DFT results

Zn7Ga3 (space group P-1), neutral Zn-on-Ga antisite (10-fold site), 30-atom cell, Ga-rich; PET-MAD-S 1.6 (machine-learned potential); defect formation enthalpy ΔHf: -0.19 eV
Ir2CoPt (space group R3m), neutral Co-on-Pt antisite, 36-atom cell, from the pure elements; GGA-PBEsol; defect formation enthalpy ΔHf: -0.05 eV
Pb3Se2Te (space group P2/m), neutral Se vacancy (site 3 of 3), 24-atom cell, from the pure elements; HSE (remark: doubtful: it includes the strain energy of another functional's geometry); defect formation enthalpy ΔHf: 2.44 eV
Ag2 Al9 Cu2 Ni2 (space group P3m1), neutral Ni vacancy (VNi) (site 2 of 2), supercell size: 45 atoms, reference: pure elements; HSE (remark: doubtful: it includes the strain energy of another functional's geometry); defect formation enthalpy ΔHf: 2.27 eV
melilite-type Be₂Y₂SiO₇, neutral interstitial Y (Yᵢ), supercell size: 48 atoms, reference: pure elements; PET-OMat-S (machine-learned potential); defect formation enthalpy ΔHf: 7.39 eV
SrPd4In (space group F-43m), neutral Pd-on-Sr antisite, 24-atom cell, from the pure elements; GGA-PBEsol; defect formation enthalpy ΔHf: 2.38 eV
Cd4HgZnTe6 (space group Cm), neutral Te vacancy (site 1 of 6), 36-atom cell, from the pure elements; SCAN+rVV10 (remark: doubtful: it includes the strain energy of another functional's geometry); defect formation enthalpy ΔHf: 2.85 eV
Co2 Cr1 Ga1 (space group P4/mmm), neutral Cr vacancy (VCr), supercell size: 32 atoms, reference: pure elements; r²SCAN; defect formation enthalpy ΔHf: 2.30 eV
S7 Se1 Sn3 Ti1 (space group R3m), neutral S vacancy (VS) (site 3 of 3), supercell size: 24 atoms, reference: pure elements; HSE (remark: doubtful: it includes the strain energy of another functional's geometry); defect formation enthalpy ΔHf: 1.18 eV
Cl6 In1 Sb1 (space group P312), neutral O interstitial defect (Oᵢ), supercell size: 24 atoms, reference: pure elements; r2SCAN+D3(BJ); defect formation enthalpy ΔHf: 0.59 eV
Ga1 Ni1 Pt2 (space group P4/mmm), neutral Pt vacancy (VPt), supercell size: 32 atoms, reference: pure elements; MACE-MPA-0 (machine-learned potential); defect formation enthalpy ΔHf: 1.43 eV
HfRhPtZn (space group I-4m2), neutral Pt vacancy, 32-atom cell, from the pure elements; r2SCAN+SOC (remark: doubtful: it includes the strain energy of another functional's geometry); defect formation enthalpy ΔHf: 3.06 eV